First-principles data

With DFT (r2SCAN), we obtain for AgSb (silver antimonide) in C2/m a free-carrier plasma energy without interband screening of 6.74 eV, a minimum unscreened plasma energy over polarizations of 4.84 eV, an energy of the lowest-lying plasmon of 11.31 eV, a solar absorptance of an opaque sample of 39 %, a visible light transmittance of a 10 nm film of 31 % and a width of the hyperbolic frequency range of 0.20 eV.

Calculations on TiAl2 in I41/amd with DFT (r2SCAN) yield a free-carrier plasma energy without interband screening of 3.40 eV, a minimum unscreened plasma energy over polarizations of 2.70 eV, an energy of the lowest-lying plasmon of 16.69 eV, a solar absorptance of an opaque sample of 43 %, a visible light transmittance of a 10 nm film of 23 % and a width of the hyperbolic frequency range of 0.00 eV.

Calculations on YbNiGe2 (ytterbium nickel germanide) in Immm with DFT (r2SCAN) yield a free-carrier plasma energy without interband screening of 2.79 eV, a minimum unscreened plasma energy over polarizations of 1.87 eV, an energy of the lowest-lying plasmon of 16.17 eV, a plasmonic quality factor −ε_1/ε_2 at 633 nm of 0.00, a solar absorptance of an opaque sample of 45 % and a visible light transmittance of a 10 nm film of 30 %.

With DFT (r2SCAN), we obtain for Li4Pd3Si in R32 a free-carrier plasma energy without interband screening of 3.25 eV, a minimum unscreened plasma energy over polarizations of 3.02 eV, a plasmonic quality factor −ε_1/ε_2 at 633 nm of 0.27, a solar absorptance of an opaque sample of 40 %, a visible light transmittance of a 10 nm film of 34 % and a width of the hyperbolic frequency range of 0.00 eV.

With DFT (r2SCAN), we obtain for Sr2Mg3In4Al intermetallic in P-4m2 a free-carrier plasma energy without interband screening of 4.45 eV, a minimum unscreened plasma energy over polarizations of 2.29 eV, an energy of the lowest-lying plasmon of 11.01 eV, a solar absorptance of an opaque sample of 39 %, a visible light transmittance of a 10 nm film of 17 % and a width of the hyperbolic frequency range of 0.00 eV.

Calculations on Sr2PtAu3In4 intermetallic in P-4m2 with DFT (r2SCAN) yield a free-carrier plasma energy without interband screening of 4.94 eV, a minimum unscreened plasma energy over polarizations of 3.60 eV, an energy of the lowest-lying plasmon of 10.82 eV, a plasmonic quality factor −ε_1/ε_2 at 633 nm of 1.0, a solar absorptance of an opaque sample of 30 % and a visible light transmittance of a 10 nm film of 33 %.

With DFT (r2SCAN), we obtain for MgZrAu4 in Cmmm a free-carrier plasma energy without interband screening of 4.38 eV, a minimum unscreened plasma energy over polarizations of 4.01 eV, an energy of the lowest-lying plasmon of 11.50 eV, a solar absorptance of an opaque sample of 49 %, a visible light transmittance of a 10 nm film of 22 % and a width of the hyperbolic frequency range of 0.00 eV.

With DFT (r2SCAN), we obtain for YbPdZn in Pnma a free-carrier plasma energy without interband screening of 3.69 eV, a minimum unscreened plasma energy over polarizations of 3.18 eV, an energy of the lowest-lying plasmon of 12.61 eV, a plasmonic quality factor −ε_1/ε_2 at 633 nm of 0.42, a solar absorptance of an opaque sample of 34 % and a visible light transmittance of a 10 nm film of 27 %.

Calculations on EuCo2Al9 in P6/mmm with DFT (r2SCAN) yield a free-carrier plasma energy without interband screening of 3.19 eV, a minimum unscreened plasma energy over polarizations of 2.84 eV, an energy of the lowest-lying plasmon of 15.24 eV, a solar absorptance of an opaque sample of 45 %, a visible light transmittance of a 10 nm film of 15 % and a width of the hyperbolic frequency range of 0.00 eV.

With DFT (r2SCAN), we obtain for Ce2RhN3 (cerium rhodium nitride) in Immm a free-carrier plasma energy without interband screening of 1.83 eV, a minimum unscreened plasma energy over polarizations of 0.43 eV, an energy of the lowest-lying plasmon of 12.70 eV, a plasmonic quality factor −ε_1/ε_2 at 633 nm of 0.03, a solar absorptance of an opaque sample of 55 % and a visible light transmittance of a 10 nm film of 42 %.

Calculations on LaCu9Zn2 in I41/amd with DFT (r2SCAN) yield a free-carrier plasma energy without interband screening of 3.96 eV, a minimum unscreened plasma energy over polarizations of 3.61 eV, an energy of the lowest-lying plasmon of 11.78 eV, a plasmonic quality factor −ε_1/ε_2 at 633 nm of 1.5, a solar absorptance of an opaque sample of 25 % and a visible light transmittance of a 10 nm film of 38 %.

Calculations on Ti2Nb3Al3 intermetallic in Pmmm with DFT (r2SCAN) yield a free-carrier plasma energy without interband screening of 3.33 eV, a minimum unscreened plasma energy over polarizations of 3.01 eV, an energy of the lowest-lying plasmon of 18.15 eV, a plasmonic quality factor −ε_1/ε_2 at 633 nm of 0.15, a solar absorptance of an opaque sample of 38 % and a visible light transmittance of a 10 nm film of 22 %.

Calculations on ZrRhAl intermetallic in Pnma with DFT (r2SCAN) yield a free-carrier plasma energy without interband screening of 3.45 eV, a minimum unscreened plasma energy over polarizations of 2.72 eV, an energy of the lowest-lying plasmon of 16.13 eV, a solar absorptance of an opaque sample of 42 %, a visible light transmittance of a 10 nm film of 22 % and a width of the hyperbolic frequency range of 0.00 eV.

With DFT (r2SCAN), we obtain for La2CuAg3 intermetallic in Fmmm a free-carrier plasma energy without interband screening of 4.51 eV, a minimum unscreened plasma energy over polarizations of 3.72 eV, an energy of the lowest-lying plasmon of 10.70 eV, a plasmonic quality factor −ε_1/ε_2 at 633 nm of 1.2, a solar absorptance of an opaque sample of 32 % and a visible light transmittance of a 10 nm film of 44 %.

Calculations on Sc3Cu9Ga2 in Immm with DFT (r2SCAN) yield a free-carrier plasma energy without interband screening of 4.33 eV, a minimum unscreened plasma energy over polarizations of 3.81 eV, an energy of the lowest-lying plasmon of 13.31 eV, a plasmonic quality factor −ε_1/ε_2 at 633 nm of 0.86, a solar absorptance of an opaque sample of 33 % and a visible light transmittance of a 10 nm film of 35 %.

Calculations on CrRuPt2 intermetallic in P4/mmm with DFT (r2SCAN) yield a free-carrier plasma energy without interband screening of 5.83 eV, a minimum unscreened plasma energy over polarizations of 5.67 eV, an energy of the lowest-lying plasmon of 22.57 eV, a plasmonic quality factor −ε_1/ε_2 at 633 nm of 0.07, a solar absorptance of an opaque sample of 31 % and a visible light transmittance of a 10 nm film of 12 %.

Calculations on La2Zn4Ga3Ge (lanthanum zinc gallium germanide) in P-4m2 with DFT (r2SCAN) yield a free-carrier plasma energy without interband screening of 3.99 eV, a minimum unscreened plasma energy over polarizations of 3.32 eV, an energy of the lowest-lying plasmon of 13.35 eV, a solar absorptance of an opaque sample of 38 %, a visible light transmittance of a 10 nm film of 18 % and a width of the hyperbolic frequency range of 0.00 eV.

With DFT (r2SCAN), we obtain for Ba2Ag2Zn15 intermetallic in R-3m a free-carrier plasma energy without interband screening of 4.29 eV, a minimum unscreened plasma energy over polarizations of 3.82 eV, an energy of the lowest-lying plasmon of 10.66 eV, a plasmonic quality factor −ε_1/ε_2 at 633 nm of 0.54, a solar absorptance of an opaque sample of 27 % and a visible light transmittance of a 10 nm film of 17 %.

With DFT (r2SCAN), we obtain for NiPdZn2 intermetallic in P4/mmm a free-carrier plasma energy without interband screening of 6.65 eV, a minimum unscreened plasma energy over polarizations of 5.63 eV, an energy of the lowest-lying plasmon of 11.50 eV, a plasmonic quality factor −ε_1/ε_2 at 633 nm of 0.46, a solar absorptance of an opaque sample of 35 % and a visible light transmittance of a 10 nm film of 30 %.

Calculations on Sc4MgRh2Ga in R-3m with DFT (r2SCAN) yield a free-carrier plasma energy without interband screening of 3.38 eV, a minimum unscreened plasma energy over polarizations of 3.11 eV, an energy of the lowest-lying plasmon of 13.07 eV, a solar absorptance of an opaque sample of 46 %, a visible light transmittance of a 10 nm film of 43 % and a width of the hyperbolic frequency range of 0.00 eV.

With DFT (r2SCAN), we obtain for ordered Hf0.5Ti0.5Ni in R-3m a free-carrier plasma energy without interband screening of 2.95 eV, a minimum unscreened plasma energy over polarizations of 2.65 eV, an energy of the lowest-lying plasmon of 15.35 eV, a solar absorptance of an opaque sample of 44 %, a visible light transmittance of a 10 nm film of 24 % and a width of the hyperbolic frequency range of 0.00 eV.

Calculations on Y2Pd4GeSi3 in P-4m2 with DFT (r2SCAN) yield a free-carrier plasma energy without interband screening of 5.18 eV, a minimum unscreened plasma energy over polarizations of 3.92 eV, an energy of the lowest-lying plasmon of 16.70 eV, a plasmonic quality factor −ε_1/ε_2 at 633 nm of 0.52, a solar absorptance of an opaque sample of 39 % and a visible light transmittance of a 10 nm film of 39 %.

With DFT (r2SCAN), we obtain for BaCa2IrO5 in Immm a free-carrier plasma energy without interband screening of 2.52 eV, a minimum unscreened plasma energy over polarizations of 0.14 eV, an energy of the lowest-lying plasmon of 2.01 eV, an extent of the optically clear region above the plasmon energy of 1.90 eV, a solar absorptance of an opaque sample of 71 % and a visible light transmittance of a 10 nm film of 94 %.

With DFT (r2SCAN), we obtain for VMnFeCo intermetallic in F-43m a free-carrier plasma energy without interband screening of 3.88 eV, an energy of the lowest-lying plasmon of 15.31 eV, a solar absorptance of an opaque sample of 43 %, a visible light transmittance of a 10 nm film of 15 % and an absorptive part ε_2 of the interband dielectric function averaged from 800 to 2500 nm of 25.